Calculated properties

Q: What does DFT (r2SCAN) give for MoO₆SeSr [#2]?
A: The average Bader volume of Sr is 16.6 Å^3, the average Bader volume of Mo is 9.1 Å^3, the average Bader volume of Se is 15.0 Å^3 and the average Bader volume of O is 14.8 Å^3.